Zn2SnO4 (P4122) doped with 3.1×10^21 cm^-3 Si on Sn sites (25% substitution), periodic dopants in charge state q = 0, undoped lattice parameters from r2SCAN, w/o SOC | HSE06 on r2SCAN geometries (remark: not checked against measurements) | doped-to-undoped conduction band velocity ratio at the filling level for one electron per dopant, corrected for supercell band folding 0.99 | conduction-band spectral weight after unfolding, at the energy one electron per impurity atom would reach 93 % | Si-projected weight of the conduction band at the EF expected for one electron per dopant 1.3 % | conduction-band character from the original atom on the dopant site before substitution, at the one-electron-per-dopant Fermi level 6.1 %
niobium-doped cubic-phase SrTiO3 (Pm-3m) (Nb on 3.7% of Ti sites, 6.2×10²⁰ Nb atoms per cm³), periodic dopants in charge state q = 0, undoped lattice parameters from r2SCAN, w/o SOC | TASK on r2SCAN geometries (remark: not checked against measurements; forms that distort the whole host were lower) | zone-folding-corrected Fermi velocity ratio vF(doped)/vF(undoped band) 1.03 | unfolded-band spectral weight at kF 94 % | Nb character of the band at the Fermi surface 4.1 % | contribution of the replaced host atom to the band at the Fermi surface before doping 3.6 %
Ta-doped HfS2 (P3̅m1), 11.1% Ta_Hf, 1.7×10²¹ cm⁻³, periodically doped bulk layered solid, neutral dopants, cell held at the pristine r2SCAN+rVV10 size and shape, no spin-orbit interaction | HSE06 on r2SCAN+rVV10 geometries (remark: not checked against measurements; its carriers are neither clearly free nor bound) | doped-to-undoped conduction band velocity ratio at the filling level for one electron per dopant, corrected for supercell band folding 1.03 | conduction-band spectral weight after unfolding, at the energy one electron per impurity atom would reach 75 % | Ta-projected weight of the conduction band at the EF expected for one electron per dopant 34 % | conduction-band character from the original atom on the dopant site before substitution, at the one-electron-per-dopant Fermi level 8.3 %
N-substituted InAs (F-43m, As-site dopant fraction 6.25%, dopant concentration 1.1×10²¹ cm⁻³), neutral dopants in a periodic supercell, lattice constants fixed at the undoped r2SCAN+rVV10 values, without SOC | r²SCAN (remark: not checked against measurements; the doped cell is a semimetal) | doped-to-undoped conduction band velocity ratio at the filling level for one electron per dopant, corrected for supercell band folding 0.99 | conduction-band spectral weight after unfolding, at the energy one electron per impurity atom would reach 60 % | N-projected weight of the conduction band at the EF expected for one electron per dopant 7.3 % | conduction-band character from the original atom on the dopant site before substitution, at the one-electron-per-dopant Fermi level 3.2 %
cubic BN (F-43m) with Be at 6.25% of the B positions and a dopant density of 5.3 × 10²¹ /cm³, periodic dopants in charge state q = 0, undoped lattice parameters from r2SCAN, w/o SOC | TASK on r2SCAN geometries (remark: not checked against measurements) | zone-folding-corrected Fermi velocity ratio vF(doped)/vF(undoped band) 0.93 | unfolded-band spectral weight at kF 85 % | Be character of the band at the Fermi surface 3.5 % | contribution of the replaced host atom to the band at the Fermi surface before doping 1.0 %
β-Ga2O3 (C2/m) with Bi on 8.33% of the Ga sites (3.2×10²¹ cm⁻³), periodic array of neutral dopants, site beside 6 O, at the undoped r2SCAN lattice, no spin-orbit coupling | TASK on r2SCAN geometries (remark: not checked against measurements) | doped-to-undoped conduction band velocity ratio at the filling level for one electron per dopant, corrected for supercell band folding 0.84 | conduction-band spectral weight after unfolding, at the energy one electron per impurity atom would reach 66 % | Bi-projected weight of the conduction band at the EF expected for one electron per dopant 9.4 % | conduction-band character from the original atom on the dopant site before substitution, at the one-electron-per-dopant Fermi level 4.1 %
BAs (F-43m) with Zn replacing 1.56% of the B atoms (5.7×10²⁰ cm⁻³), periodically doped with neutral impurities, r2SCAN cell parameters from before doping, excluding SOC | r²SCAN (remark: not checked against measurements) | zone-folding-corrected Fermi velocity ratio vF(doped)/vF(undoped band) 0.90 | unfolded-band spectral weight at kF 74 % | Zn character of the band at the Fermi surface 5.7 % | contribution of the replaced host atom to the band at the Fermi surface before doping 0.7 %
InGaZnO4 (R3m) with Te on 11.1% of the In sites (1.4×10²¹ cm⁻³), crystal with Ga and Zn in separate layers, periodic array of neutral dopants, at the undoped r2SCAN lattice, site symmetry m, no spin-orbit coupling | TASK on r2SCAN geometries (remark: not checked against measurements; another form is close in energy, and other methods may prefer it) | zone-folding-corrected Fermi velocity ratio vF(doped)/vF(undoped band) 0.91 | unfolded-band spectral weight at kF 86 % | Te character of the band at the Fermi surface 5.1 % | contribution of the replaced host atom to the band at the Fermi surface before doping 2.8 %
AlN (P63mc) at a doping level of 1.3×10²¹ cm⁻³ (2.78% substitution of Al by Ga), periodic dopants in charge state q = 0, undoped lattice parameters from r2SCAN, w/o SOC | LAK on r2SCAN geometries (remark: not checked against measurements) | doped-to-undoped conduction band velocity ratio at the filling level for one electron per dopant, corrected for supercell band folding 0.99 | conduction-band spectral weight after unfolding, at the energy one electron per impurity atom would reach 96 % | Ga-projected weight of the conduction band at the EF expected for one electron per dopant 6.1 % | conduction-band character from the original atom on the dopant site before substitution, at the one-electron-per-dopant Fermi level 1.9 %
MgZnO2 (Pmc2₁) with Si replacing 3.12% of the Mg atoms, a dopant density of 6.6×10²⁰ cm⁻³, periodically doped ordered alloy, neutral impurities, r2SCAN cell parameters from before doping, excluding SOC | TASK on r2SCAN geometries (remark: not checked against measurements) | zone-folding-corrected Fermi velocity ratio vF(doped)/vF(undoped band) 1.01 | unfolded-band spectral weight at kF 92 % | Si character of the band at the Fermi surface 0.5 % | contribution of the replaced host atom to the band at the Fermi surface before doping 0.2 %
cubic BN (F-43m) with Si at 6.25% of the B positions and a dopant density of 5.3 × 10²¹ /cm³, periodic dopants in charge state q = 0, undoped lattice parameters from r2SCAN, w/o SOC | TASK on r2SCAN geometries (remark: not checked against measurements) | zone-folding-corrected Fermi velocity ratio vF(doped)/vF(undoped band) 1.04 | unfolded-band spectral weight at kF 95 % | Si character of the band at the Fermi surface 13 % | contribution of the replaced host atom to the band at the Fermi surface before doping 4.1 %
Zn2SnO4 (P4122) with Zr on 12.5% of the Sn sites (1.5×10²¹ cm⁻³), periodic array of neutral dopants, at the undoped r2SCAN lattice, no spin-orbit coupling | HSE06 on r2SCAN geometries (remark: not checked against measurements) | doped-to-undoped conduction band velocity ratio at the filling level for one electron per dopant, corrected for supercell band folding 1 | conduction-band spectral weight after unfolding, at the energy one electron per impurity atom would reach 94 % | Zr-projected weight of the conduction band at the EF expected for one electron per dopant 0.8 % | conduction-band character from the original atom on the dopant site before substitution, at the one-electron-per-dopant Fermi level 3.0 %
V-doped 3C-SiC (F-43m, 7.6×10²⁰ cm⁻³, 1.56% of Si sites substituted), without spin-orbit coupling, r2SCAN cell size and shape kept as before doping, periodically spaced neutral dopants, local point group -42m | r²SCAN (remark: not checked against measurements; another form is close in energy, and other methods may prefer it) | doped-to-undoped conduction band velocity ratio at the filling level for one electron per dopant, corrected for supercell band folding 0.89 | conduction-band spectral weight after unfolding, at the energy one electron per impurity atom would reach 88 % | V-projected weight of the conduction band at the EF expected for one electron per dopant 12 % | conduction-band character from the original atom on the dopant site before substitution, at the one-electron-per-dopant Fermi level 1.1 %
GaAlAs2 in the P-4m2 structure with 3.12% substitution of As by Te (6.8×10²⁰ cm⁻³), periodically doped ordered alloy, neutral impurities, r2SCAN cell parameters from before doping, excluding SOC | LAK on r2SCAN geometries (remark: not checked against measurements) | zone-folding-corrected Fermi velocity ratio vF(doped)/vF(undoped band) 1 | unfolded-band spectral weight at kF 98 % | Te character of the band at the Fermi surface 2.9 % | contribution of the replaced host atom to the band at the Fermi surface before doping 1.1 %
In2O3 (Ia-3) doped with bismuth to 9.5×10²⁰ cm⁻³ (3.12% of the indium sites), ordered array of neutral impurities, 6 nearest-neighbor O, pure host's r2SCAN lattice, local symmetry -3, spin-orbit coupling neglected | HSE06 on r2SCAN geometries (remark: not checked against measurements; another form is close in energy, and other methods may prefer it) | doped-to-undoped conduction band velocity ratio at the filling level for one electron per dopant, corrected for supercell band folding 0.96 | conduction-band spectral weight after unfolding, at the energy one electron per impurity atom would reach 85 % | Bi-projected weight of the conduction band at the EF expected for one electron per dopant 2.1 % | conduction-band character from the original atom on the dopant site before substitution, at the one-electron-per-dopant Fermi level 1.7 %
3C-SiC (F-43m) with V on 3.12% of the C sites (1.5×10²¹ cm⁻³), periodic array of neutral dopants, at the undoped r2SCAN lattice, site symmetry 3m, no spin-orbit coupling | TASK on r2SCAN geometries (remark: not checked against measurements) | doped-to-undoped conduction band velocity ratio at the filling level for one electron per dopant, corrected for supercell band folding 0.79 | conduction-band spectral weight after unfolding, at the energy one electron per impurity atom would reach 60 % | V-projected weight of the conduction band at the EF expected for one electron per dopant 21 % | conduction-band character from the original atom on the dopant site before substitution, at the one-electron-per-dopant Fermi level 0.9 %